substitutional Cl on the O site in amorphous Ga-Zn-O (Ga:Zn = 1:1), O site originally coordinated by two Ga (1.84, 1.89 Å) and one Zn (1.91 Å), Fermi level at the CBM, referenced to ½Cl2 and ½O2 | DD-PBE0 (remark: a learned potential made the glass; not checked against measurements; one site in one model; includes a lasting rearrangement of the glass) | formation energy (charge -1): 1.87 eV
W(OH) adsorbed on Si-terminated tetragonal WSi2(112) | optB88-vdW//rev-vdW-DF2 (remark: the same calculation in rev-vdW-DF2 missed its lab check) | formation energy (against W(s), H2O(g) and H2(g)): -0.59 eV
SiBr3 adsorbed on Mo(111) | rev-vdW-DF2 (remark: this method missed its lab check) | formation energy (against HBr(g), SiH4(g) and H2(g)): -5.32 eV
O at an interstitial site in amorphous In-Ga oxide (In:Ga = 2:1 at. ratio), at a site where it rests at charge 0 as a peroxide ion, with O bonded to In at 2.18 Å, In at 2.23 Å, In at 2.26 Å, and O bonded to In at 2.17 Å, In at 2.43 Å, In at 2.56 Å, Fermi level at the conduction band minimum, against ½O2 | DFT (r2SCAN) (remark: a learned potential made the glass; not checked against measurements, and a related check on crystals missed; a single hole may be bound too weakly; one site in one model) | formation energy (charge -1): 0.61 eV
substitutional N at the O site in a-InGaZnO with In:Ga:Zn = 5:1:6, on the oxygen site formerly bound to zinc at 2.02 and 2.24 Å and to indium at 2.14 and 2.36 Å, Fermi energy at the conduction band edge, with respect to ½N2 and ½O2 | DFT (r2SCAN) (remark: a learned potential made the glass; not checked against measurements, and a related check on crystals missed; a single hole may be bound too weakly; one site in one model) | formation energy (charge 0): 4.58 eV
intact N2 molecule in the interstitial space of amorphous In–Ga–Zn oxide (In/Ga/Zn = 1/1/2), site: beside a void, form at q = 0: N2 molecule, metal bonds: none on either N, EC − EF = 0 eV, reference: N2(g) | HSE06 (relaxed in HSE06) (remark: a learned potential made the glass; not checked against measurements; without dispersion; one site in one model; includes a lasting rearrangement of the glass) | formation energy (charge 0): 1.42 eV
N on O's site in amorphous In-Zn oxide (In:Zn = 5:1), at an O site originally bonded to Zn at 2.04 Å, In at 2.27 Å, In at 2.32 Å, In at 2.43 Å, In at 2.53 Å, Fermi level at the conduction band minimum, against ½N2 and ½O2 | HISS (remark: a learned potential made the glass; not checked against measurements, and a related check on crystals missed; a single hole may be bound too weakly; one site in one model) | formation energy (charge 0): 4.66 eV
self-trapped holes (a peroxide at charge +2) in amorphous InGaZnO4 of low density (5.53 g/cm³), on atoms within a few Å of an O site at the top of the valence band, originally bonded to Ga at 2.00 Å, Zn at 2.06 Å, In at 2.08 Å, In at 2.16 Å, Fermi level at the conduction band minimum, against the perfect film | hybrid DFT (HSE06) (remark: a learned potential made the glass; not checked against measurements, and a related check on crystals missed; a single hole may be bound too weakly; one site in one model; includes a lasting rearrangement of the glass; a lower form of another sort isn't counted) | formation energy (charge +1): 1.99 eV
V_O in amorphous In-Ga-Zn-O (In:Ga:Zn = 3:1:1 at. ratio), mean across sites, EF at CBM, reservoir ½O2 | HISS (remark: a learned potential made the glass; not checked against measurements; some of its traps are shallow in r2SCAN, and may ionise in a larger cell) | formation energy (charge 0): 3.76 eV
interstitial fluorine in amorphous indium gallium zinc oxide (In:Ga:Zn = 2:1:2), fluoride site at q = -1, bond lengths F–Zn 1.95 Å and F–In 2.09 Å, EF at the CBM, referenced to ½F2 | HISS (remark: a learned potential made the glass; not checked against measurements; one site in one model) | formation energy (charge -1): -3.23 eV
SiHCl adsorbed on Si-terminated MnP-type RhSi(011) (axes b < a < c) | RPBE//rev-vdW-DF2 (remark: the same calculation in rev-vdW-DF2 missed its lab check) | formation energy (against SiH4(g), HCl(g) and H2(g)): -1.27 eV
C2 surface species on an Al3Ti(110) slab with aluminum termination | optB88-vdW//rev-vdW-DF2 (remark: the same calculation in rev-vdW-DF2 missed its lab check) | formation energy (against CH4(g) and H2(g)): 3.49 eV
substitutional F on the O site in amorphous Ga-Zn-O (Ga:Zn = 1:5), threefold O site in the pristine host with Ga at 1.81 Å and Zn at 1.86 and 1.92 Å, EF = EC, ½F2 and ½O2 as references | hybrid DFT (HSE06) (remark: a learned potential made the glass; not checked against measurements; one site in one model) | formation energy (charge +1): -0.71 eV
OH on the Co/Si-terminated (100) surface of CoSi | optB88-vdW//rev-vdW-DF2 (remark: the same calculation in rev-vdW-DF2 missed its lab check) | formation energy (against H2O(g) and H2(g)): -0.90 eV
O vacancy near the interface of HfO2/SiO2 on the Si(001) substrate, 1.1 Å into the amorphous HfO2 from interface 2, the first interface of SiO2 with HfO2, at a site bonded to 3 Hf, Fermi level at the VBM of Si, against O2 molecules | HISS (remark: one site in one model; not converged with the cell's size; a lower structure may be missing; not checked against measurements) | formation energy (charge +2): 4.80 eV
CH3C(C)(CH2)NH2 adsorbed on Mo/N-terminated β-Mo2N(001) | optB88-vdW//rev-vdW-DF2 (remark: the same calculation in rev-vdW-DF2 missed its lab check) | formation energy (against CH4(g), NH3(g) and H2(g)): 2.14 eV
adsorbed SiCl2CH3 on Ru(0001) | r2SCAN+rVV10//rev-vdW-DF2 (remark: the same calculation in rev-vdW-DF2 missed its lab check) | formation energy (against CH4(g), SiH4(g), HCl(g) and H2(g)): -3.83 eV
SiCl2SiCl3/C54-TiSi2(111) (Si-terminated, Si precoverage 8.8 nm⁻²), lateral cell area: 1.36 nm² | r2SCAN+rVV10//rev-vdW-DF2 (remark: the same calculation in rev-vdW-DF2 missed its lab check on clean surfaces) | formation energy (against HCl(g), SiH4(g) and H2(g)): -5.11 eV | change in adsorption energy from the clean surface (positive if weaker): 0.09 eV
interstitial oxygen in amorphous indium gallium zinc oxide (In:Ga:Zn = 2:3:1), site relaxing to a peroxide at q = 0, d(O–In) = 2.16, 2.26 Å on the first O and 2.16, 2.24 Å on the second, EF = E_CBM, μ_O = ½E(O2) | HSE06 (relaxed in HSE06) (remark: a learned potential made the glass; not checked against measurements, and a related check on crystals missed; one site in one model; the glass itself moved as HSE06 relaxed it) | formation energy (charge 0): 1.11 eV | formation energy (charge -1): -0.24 eV | formation energy (charge -2): -1.77 eV
CH2C adsorbed on Al/Ir-terminated IrAl(110) | r2SCAN+rVV10//rev-vdW-DF2 (remark: the same calculation in rev-vdW-DF2 missed its lab check) | formation energy (against CH4(g) and H2(g)): 2.52 eV
F on O's site in amorphous In-Ga-Zn oxide (In:Ga:Zn = 10:1:1), at an O site originally bonded to Zn at 2.03 Å, In at 2.13 Å, In at 2.16 Å, In at 2.37 Å, Fermi level at the conduction band minimum, against ½F2 and ½O2 | DFT (r2SCAN) (remark: a learned potential made the glass; not checked against measurements; one site in one model) | formation energy (charge +1): -1.47 eV
SiHN(CH3)2 on Si-terminated tetragonal MoSi2(112) | optB88-vdW//rev-vdW-DF2 (remark: the same calculation in rev-vdW-DF2 missed its lab check; the surface itself rearranges) | formation energy (against CH4(g), NH3(g), SiH4(g) and H2(g)): 0.42 eV
Ta(NH)I/ε-TaN(10-11) (N-terminated surface) | optB88-vdW//rev-vdW-DF2 (remark: the same calculation in rev-vdW-DF2 missed its lab check) | formation energy (against Ta(s), HI(g), NH3(g) and H2(g)): -3.51 eV
adsorbed CH3C(O)CHC(O)CHO on Cu(111) | RPBE//rev-vdW-DF2 (remark: the same calculation in rev-vdW-DF2 missed its lab check) | formation energy (against CH4(g), H2O(g) and H2(g)): 9.46 eV